Q: What does transition-state theory on optB88-vdW//r2SCAN+rVV10 give for the reaction Ru(PhEt)(Et-chd) → Ru(PhEt)* + Et-chd (Ru(PhEt)(Et-chd) = (1-ethyl-1,4-cyclohexadiene)(ethylbenzene)ruthenium) at a full inhibitor layer of (dimethylamino)trimethylsilane (bound by SiMe3(NMe2) + H* → SiC3H9* + C2H7N; 2.8 per nm²), less one molecule per cell, on amorphous SiO2 with 4.1 OH per nm² (1.45 nm² cell, gas at 10 Pa) (remark: not checked against measurements; a spectator ligand has slipped on or left its metal; from a constrained structure, not a true saddle; one patch of a glass that a learned potential made; the constraint may raise the top; the slab has a lower form; the top is only rough; with estimated vibrations)?
A: The log10 of the net rate per site in s⁻¹, ignoring competing reactions (150 °C) is -25.8, the log10 of the net rate per site in s⁻¹, ignoring competing reactions (250 °C) is -21.3 and the log10 of the net rate per site in s⁻¹, ignoring competing reactions (350 °C) is -18.2.

Q: What does r2SCAN give for Pt on Zr's site in monoclinic ZrO2 in P21/c (charge 0)?
A: The Bader charge of O (one atom 2.0 Å from the defect's centre, the lower in value of 2 sorts there) is -1.20 e, the Bader charge of O (mean over 3 atoms 2.0 Å from the defect's centre, the higher in value of 2 sorts there) is -1.12 e, the Bader charge of O (mean over 2 atoms 2.1 Å from the defect's centre) is -1.21 e, the Bader charge of O (one atom 2.9 Å from the defect's centre) is -1.29 e, the Bader charge of Zr (one atom 3.2 Å from the defect's centre) is 2.66 e and the Bader charge of Zr (mean over 3 atoms 3.4 Å from the defect's centre) is 2.66 e.

Task: estimate the PW6B95-D3(BJ)//ωB97X-D3(BJ) result for the addition WO2Cl2(g) + HI(g) → WO(OH)Cl2I(g) (remark: not checked against measurements; part of the path wasn't followed, so the barrier may be higher).
Answer: activation enthalpy at 298 K (from separated reactants, singlet path) 40.8 kJ/mol

Q: What does r2SCAN give for an O atom (bonded to 2 In and 1 Ga; 3.64 Å from the defect) at an O vacancy holding two H (charge +2; as one H on metal and a hydroxyl; the missing O was bonded to 3 In and 1 Zn; nearest metals In at 2.0 Å, Zn at 2.1 Å, In at 2.3 Å, In at 2.7 Å and Ga at 3.1 Å) in non-crystalline In–Ga–Zn oxide with [In]:[Ga]:[Zn] = 4:2:3 (remark: not checked against measurements; a learned potential made the glass; without the cell's charged background, about 0.2 eV higher per unit of positive charge; with the core hole its sign may differ)?
A: The initial-state O 1s binding-energy shift (relative to its element's mean in the defect-free film) is 0.26 eV and the initial-state O 1s binding-energy shift (relative to the same atom without the defect) is 0.12 eV.

Q: What does r2SCAN+rVV10 give for a surface Si atom (bonded to 4 Ni and Si, and to Cr of the adsorbate; 0.2 Å above the adsorbate-free surface's top heavy atom) beside reacted Cr(CO)6 (split into C5CrO5 (on Ni and Si) and CO (on Ni)) on bare NiSi(010), in the setting Pnma, whose b is the shortest axis (coverage 0.89 per nm²) (remark: the thin slab distorts; the surface is metastable, as it has a lower form; other products may be lower)?
A: The shortest bond length Si-Ni is 2.32 Å, the longest bond length Si-Ni is 2.49 Å, the bond length Si-Si is 2.47 Å and the bond length Si-Cr (to the adsorbate) is 2.63 Å.

Task: estimate the r2SCAN+rVV10 result for the reaction Cl(g) → Cl(surface) on Si(111), with one Cl on each top Si atom, after adsorbing 6.9 Cl per nm² (1.15 nm² cell) (remark: this method missed its lab check on metals; a rebuilt layer, which a real surface needn't reach).
Answer: mean reaction energy (from zero up to this coverage) -2.57 eV

Q: What does B2GP-PLYP-D3(BJ)//ωB97X-D3(BJ) give for the gas-phase dissociative electron attachment e⁻ + TaCl2(NMe2) → TaCl(NMe2)⁻ + Cl (remark: not checked against measurements; a ground state's spin is unsure)?
A: The thermochemical threshold energy at 0 K is 4.21 eV.

Q: What does r2SCAN+rVV10 give for initially bare cubic TaN(100), after adsorbing 10.4 O per nm² (0.77 nm² cell) (remark: a rebuilt layer, which a real surface needn't reach; from a provisional projection; r2SCAN+rVV10's magnetism here may be an artefact; the slab may be too thin; the starting surface has a lower form)?
A: The mean O-Ta ICOHP (added O bonded to 2 Ta) is -6.72 eV and the mean O-Ta bond order ICOBI (added O bonded to 2 Ta) is 0.87.